Calculated properties

crystal & symmetry & functional & result \\
\hline
CrMnRhGa & F-43m & r2SCAN meta-GGA & mean Bader basin volume V$_{Bader}$ of Cr 11.8 Å3; mean Bader basin volume V$_{Bader}$ of Mn 11.5 Å3; mean Bader basin volume V$_{Bader}$ of Rh 18.5 Å3; mean Bader basin volume V$_{Bader}$ of Ga 13.4 Å3 \\
ThPuBr$_6$ & R$\bar{3}$, no. 148 & r²SCAN+U & mean Bader charge on thorium atoms 2.45 e; mean Bader charge on plutonium atoms 1.60 e; mean Bader charge on bromine atoms -0.67 e \\